First-principles data

Formula & Space group & System & experimental value & Theory & Remark & Result \\
\hline
14H-SiC & P3m1 & -1.6% biaxial strain in the (0001) plane & unstrained SiC (cubic, F-43m): smallest direct gap 6.0 eV (300 K) & PBE0@PBE & - & computed E$_g$ (direct) 4.582 eV \\
β-magnesium chloride & P-3m1 & - & MgCl2 (R-3m): band gap 9.2 eV & r²SCAN+D3(BJ) & - & computed energy gap 6.42 eV \\
Co$_3$Pd$_3$GeSi$_2$ & P-6 & - & - & DFT (PBE) & - & calculated density 8.824 g cm⁻³; average nearest-neighbour interatomic distance 2.385 angstrom; unit cell dimension a 6.116 angstrom; lattice parameter c 3.629 angstrom; average nearest-neighbor distance at the 4-coordinate Co site 2.355 angstrom \\
Ca$_2$PI & R-3m & -1.2% uniaxial strain along [11-20] & - & HSE06@PBE & - & computed energy gap 2.54 eV \\
WTaC$_2$ & P4/mmm & on the lattice of TaNbC2 & - & PET-OMat-S (machine-learned potential) & - & C$_{44}$ 127.9 GPa; ν$_{VRH}$ 0.262; aggregate compressional wave velocity V$_P$ 5.803 km s⁻¹; shear sound speed (polycrystalline) 3.298 km s⁻¹; θ$_D$ from the mean sound velocity 486.1 K \\
TlKO$_2$ & Fd-3m & - & - & DFT (PBE) & doubtful: it includes the strain energy of another functional's geometry & ΔH$_f$ -0.58 eV atom⁻¹ \\
Mo4SeTe7 & Pm & - & - & SCAN & - & computed energy gap 0.81 eV \\
dinickel germanide (Ni$_2$Ge) & P6$_3$/mmc & at 1.5 GPa & - & r2SCAN meta-GGA & - & computed energy gap 0.00 eV \\
Ag2TaNbO6 & P4/m & - & - & HSE06@PBE & - & computed E$_g$ (direct) 3.298 eV \\
wurtz-stannite GaCd$_2$AgS$_4$ & - & - & - & r2SCAN meta-GGA & - & directionally averaged hole effective mass (harmonic mean) 0.520 mₑ \\
SnIn$_4$Ag$_5$ & Cm & - & - & DFT (PBEsol) & - & ΔH$_f$ 0.00 eV atom⁻¹ \\
LaScSi$_2$O$_7$ & C2 & - & - & MACE-MPA-0 (machine-learned potential) & - & Voigt–Reuss–Hill shear modulus 56.99 GPa; VRH Young's modulus 149.6 GPa; ν$_{VRH}$ 0.312; aggregate compressional wave velocity V$_P$ 7.165 km s⁻¹; shear sound speed (polycrystalline) 3.743 km s⁻¹; θ$_D$ from the mean sound velocity 529.4 K \\